Calculated properties

[r2SCAN+rVV10] Ag₂Bi₃LiSe₆ (space group C2/m): per-atom electron population of the occupied Ag(4d) states = 9.9, barycentre of the filled part of the Ag 4d band referenced to the valence band edge E_v = -3.64 eV, per-atom electron population of the occupied Bi(6s) states = 2.0, barycentre of the filled part of the Bi 6s band referenced to the valence band edge E_v = -10.63 eV, per-atom electron population of the occupied Bi(6p) states = 2.3, per-atom electron population of the occupied Se(4p) states = 4.7
[r2SCAN] CdO₆SYb₂ (space group P1̄): per-atom electron population of the occupied Yb(5d) states = 1.1, centre of gravity of the occupied Yb 5d states with respect to the Fermi energy = -5.36 eV, per-atom electron population of the occupied Yb(4f) states = 13.5, centre of gravity of the occupied Yb 4f states with respect to the Fermi energy = -1.04 eV, per-atom electron population of the occupied Cd(4d) states = 9.9, centre of gravity of the occupied Cd 4d states with respect to the Fermi energy = -8.88 eV
[r2SCAN] AgAuSn₄ (space group P2/m): per-atom electron population of the occupied Sn(5p) states = 2.5, centre of gravity of the occupied Sn 5p states with respect to the Fermi energy = -3.36 eV
[r2SCAN] Co₂PdSc₅ (space group I4/mcm): per-atom electron population of the occupied Sc(3d) states = 1.8, centre of gravity of the occupied Sc 3d states with respect to the Fermi energy = -1.75 eV, per-atom electron population of the occupied Co(3d) states = 8.0, centre of gravity of the occupied Co 3d states with respect to the Fermi energy = -1.91 eV, per-atom electron population of the occupied Pd(4d) states = 9.3, centre of gravity of the occupied Pd 4d states with respect to the Fermi energy = -3.76 eV
[r2SCAN] CaHNaO₄Si (space group P2₁): per-atom electron population of the occupied H(1s) states = 0.4, barycentre of the filled part of the H 1s band referenced to the valence band edge E_v = -6.50 eV, per-atom electron population of the occupied Si(3p) states = 0.9, barycentre of the filled part of the Si 3p band referenced to the valence band edge E_v = -3.37 eV, per-atom electron population of the occupied O(2p) states = 5.2, barycentre of the filled part of the O 2p band referenced to the valence band edge E_v = -2.02 eV
[r2SCAN] BrHg₄In (space group P1̄): per-atom electron population of the occupied Hg(5d) states = 10, centre of gravity of the occupied Hg 5d states with respect to the Fermi energy = -7.16 eV, per-atom electron population of the occupied In(5s) states = 1.9, centre of gravity of the occupied In 5s states with respect to the Fermi energy = -4.63 eV, per-atom electron population of the occupied In(5p) states = 1.7, per-atom electron population of the occupied Br(4p) states = 5.5
[r2SCAN+rVV10] C₇H₉NO₂S (space group P1): per-atom electron population of the occupied N(2p) states = 4.3, barycentre of the filled part of the N 2p band referenced to the valence band edge E_v = -4.55 eV, per-atom electron population of the occupied S(3p) states = 1.5, barycentre of the filled part of the S 3p band referenced to the valence band edge E_v = -6.85 eV
[r2SCAN] Ga2GeS4 (space group Cccm): per-atom electron population of the occupied S(3p) states = 4.6, barycentre of the filled part of the S 3p band referenced to the valence band edge E_v = -2.27 eV
[r2SCAN+rVV10] RbTlCu2Se2 (space group Cmcm): per-atom electron population of the occupied Rb(4p) states = 6.0, barycentre of the filled part of the Rb 4p band referenced to the valence band edge E_v = -10.94 eV, per-atom electron population of the occupied Tl(6s) states = 1.9, barycentre of the filled part of the Tl 6s band referenced to the valence band edge E_v = -5.07 eV, per-atom electron population of the occupied Tl(6p) states = 1.2, per-atom electron population of the occupied Cu(3d) states = 9.7
[r2SCAN] MgRu₂Sb₂ (space group I4/mmm): per-atom electron population of the occupied Ru(4d) states = 7.7, centre of gravity of the occupied Ru 4d states with respect to the Fermi energy = -2.30 eV, per-atom electron population of the occupied Sb(5s) states = 1.6, centre of gravity of the occupied Sb 5s states with respect to the Fermi energy = -10.41 eV, per-atom electron population of the occupied Sb(5p) states = 3.4, centre of gravity of the occupied Sb 5p states with respect to the Fermi energy = -4.30 eV
[r2SCAN] In₃La₂Pt₄ (space group Cmce): per-atom electron population of the occupied La(5d) states = 2.1, centre of gravity of the occupied La 5d states with respect to the Fermi energy = -2.99 eV, per-atom electron population of the occupied La(4f) states = 0.2, centre of gravity of the occupied La 4f states with respect to the Fermi energy = -2.33 eV, per-atom electron population of the occupied Pt(5d) states = 9.0, centre of gravity of the occupied Pt 5d states with respect to the Fermi energy = -3.43 eV
[r2SCAN] FrLaNb₂O₇ (space group P4/mmm): per-atom electron population of the occupied O(2p) states = 4.9, barycentre of the filled part of the O 2p band referenced to the valence band edge E_v = -2.32 eV
[r2SCAN] K₃O₁₂S₃Yb (space group Cc): per-atom electron population of the occupied S(3p) states = 1.2, barycentre of the filled part of the S 3p band referenced to the valence band edge E_v = -5.99 eV, per-atom electron population of the occupied O(2p) states = 4.9, barycentre of the filled part of the O 2p band referenced to the valence band edge E_v = -2.68 eV
[r2SCAN+rVV10] TaWTe4 (space group Cm): per-atom electron population of the occupied Ta(5d) states = 4.1, centre of gravity of the occupied Ta 5d states with respect to the Fermi energy = -2.41 eV, per-atom electron population of the occupied W(5d) states = 5.1, centre of gravity of the occupied W 5d states with respect to the Fermi energy = -2.46 eV, per-atom electron population of the occupied Te(5s) states = 1.8, centre of gravity of the occupied Te 5s states with respect to the Fermi energy = -11.36 eV
[r2SCAN+U] cubic Cl₃MnRb: per-atom electron population of the occupied Rb(4p) states = 6.0, barycentre of the filled part of the Rb 4p band referenced to the valence band edge E_v = -8.91 eV, per-atom electron population of the occupied Mn(3d) states = 5.2, barycentre of the filled part of the Mn 3d band referenced to the valence band edge E_v = -2.39 eV, per-atom electron population of the occupied Cl(3p) states = 5.7, barycentre of the filled part of the Cl 3p band referenced to the valence band edge E_v = -1.68 eV
[r2SCAN] CrFe₁₄Ir (space group Cmmm): per-atom electron population of the occupied Cr(3d) states = 5.0, centre of gravity of the occupied Cr 3d states with respect to the Fermi energy = -3.24 eV, per-atom electron population of the occupied Fe(3d) states = 6.7, centre of gravity of the occupied Fe 3d states with respect to the Fermi energy = -2.54 eV, per-atom electron population of the occupied Ir(5d) states = 8.1, centre of gravity of the occupied Ir 5d states with respect to the Fermi energy = -3.67 eV
[r2SCAN] Ba₂BiIrO₆ (space group Fm3̄m): per-atom electron population of the occupied Ir(5d) states = 6.3, centre of gravity of the occupied Ir 5d states with respect to the Fermi energy = -4.50 eV, per-atom electron population of the occupied O(2p) states = 5.1, centre of gravity of the occupied O 2p states with respect to the Fermi energy = -3.65 eV
[r2SCAN] La₂NSe (space group R3m): per-atom electron population of the occupied La(5d) states = 1.6, centre of gravity of the occupied La 5d states with respect to the Fermi energy = -2.64 eV, per-atom electron population of the occupied La(4f) states = 0.2, centre of gravity of the occupied La 4f states with respect to the Fermi energy = -2.40 eV, per-atom electron population of the occupied N(2p) states = 4.0, centre of gravity of the occupied N 2p states with respect to the Fermi energy = -2.72 eV
[r2SCAN+U] F₈Mn₂Si (space group C2/m): per-atom electron population of the occupied Mn(3d) states = 5.1, barycentre of the filled part of the Mn 3d band referenced to the valence band edge E_v = -1.54 eV, per-atom electron population of the occupied Si(3p) states = 0.6, barycentre of the filled part of the Si 3p band referenced to the valence band edge E_v = -6.98 eV, per-atom electron population of the occupied F(2p) states = 5.7, barycentre of the filled part of the F 2p band referenced to the valence band edge E_v = -4.35 eV
[r2SCAN] Mn2Pt5In (space group Pbam): per-atom electron population of the occupied In(5p) states = 2.4, centre of gravity of the occupied In 5p states with respect to the Fermi energy = -4.31 eV
[r2SCAN+rVV10] BaPaS₄Tl (space group I4mm): per-atom electron population of the occupied Pa(5f) states = 1.7, barycentre of the filled part of the Pa 5f band referenced to the valence band edge E_v = -1.31 eV, per-atom electron population of the occupied S(3p) states = 4.6, barycentre of the filled part of the S 3p band referenced to the valence band edge E_v = -1.66 eV
[r2SCAN+U] Ca₃Na₂O₆Pu (space group C2/m): per-atom electron population of the occupied Pu(6d) states = 1.5, barycentre of the filled part of the Pu 6d band referenced to the valence band edge E_v = -3.01 eV, per-atom electron population of the occupied Pu(5f) states = 4.8, barycentre of the filled part of the Pu 5f band referenced to the valence band edge E_v = -1.24 eV, per-atom electron population of the occupied O(2p) states = 5.2, barycentre of the filled part of the O 2p band referenced to the valence band edge E_v = -2.23 eV
[r2SCAN] FLaO (space group F4̄3m): per-atom electron population of the occupied La(5d) states = 1.0, barycentre of the filled part of the La 5d band referenced to the valence band edge E_v = -2.03 eV, per-atom electron population of the occupied La(4f) states = 0.2, barycentre of the filled part of the La 4f band referenced to the valence band edge E_v = -1.09 eV, per-atom electron population of the occupied O(2p) states = 4.8, barycentre of the filled part of the O 2p band referenced to the valence band edge E_v = -0.43 eV
[r2SCAN] Ba2Pt4AuSn3 (space group P-4m2): per-atom electron population of the occupied Sn(5s) states = 1.6, centre of gravity of the occupied Sn 5s states with respect to the Fermi energy = -7.61 eV, per-atom electron population of the occupied Sn(5p) states = 2.9, centre of gravity of the occupied Sn 5p states with respect to the Fermi energy = -3.23 eV
[r2SCAN] Ca₃RhSr (space group Pm): per-atom electron population of the occupied Rh(4d) states = 9.1, centre of gravity of the occupied Rh 4d states with respect to the Fermi energy = -1.72 eV
[r2SCAN] CrGa₁₂La₄ (space group Im3̄m): per-atom electron population of the occupied La(5d) states = 2.4, centre of gravity of the occupied La 5d states with respect to the Fermi energy = -2.41 eV, per-atom electron population of the occupied La(4f) states = 0.2, centre of gravity of the occupied La 4f states with respect to the Fermi energy = -1.44 eV, per-atom electron population of the occupied Cr(3d) states = 4.8, centre of gravity of the occupied Cr 3d states with respect to the Fermi energy = -1.91 eV
[r2SCAN] Zr2Ta3Ga4 (space group P21/c): per-atom electron population of the occupied Ga(4p) states = 2.4, centre of gravity of the occupied Ga 4p states with respect to the Fermi energy = -2.62 eV
[r2SCAN] Y3AuZn (space group Cmcm): per-atom electron population of the occupied Y(4d) states = 2.2, centre of gravity of the occupied Y 4d states with respect to the Fermi energy = -1.75 eV, per-atom electron population of the occupied Au(5d) states = 9.6, centre of gravity of the occupied Au 5d states with respect to the Fermi energy = -5.07 eV, per-atom electron population of the occupied Zn(3d) states = 9.9, centre of gravity of the occupied Zn 3d states with respect to the Fermi energy = -7.36 eV
[r2SCAN] As₂FeMn₃ (space group Ibam): per-atom electron population of the occupied As(4p) states = 4.2, centre of gravity of the occupied As 4p states with respect to the Fermi energy = -4.41 eV
[r2SCAN] Ga₅Sn₄ (space group I4/mmm): per-atom electron population of the occupied Sn(5p) states = 2.2, centre of gravity of the occupied Sn 5p states with respect to the Fermi energy = -3.53 eV
[r2SCAN+rVV10] Be₂(AsO₄)(OH)·2H₂O (space group P2₁/c): per-atom electron population of the occupied H(1s) states = 0.4, barycentre of the filled part of the H 1s band referenced to the valence band edge E_v = -6.18 eV, per-atom electron population of the occupied As(4s) states = 0.5, barycentre of the filled part of the As 4s band referenced to the valence band edge E_v = -8.29 eV, per-atom electron population of the occupied As(4p) states = 1.2, barycentre of the filled part of the As 4p band referenced to the valence band edge E_v = -4.40 eV
[r2SCAN] Cs3RbZn2Ge2 (space group Pm): per-atom electron population of the occupied Cs(5p) states = 6.0, barycentre of the filled part of the Cs 5p band referenced to the valence band edge E_v = -10.38 eV, per-atom electron population of the occupied Rb(4p) states = 6.0, barycentre of the filled part of the Rb 4p band referenced to the valence band edge E_v = -12.94 eV, per-atom electron population of the occupied Zn(3d) states = 10, barycentre of the filled part of the Zn 3d band referenced to the valence band edge E_v = -7.10 eV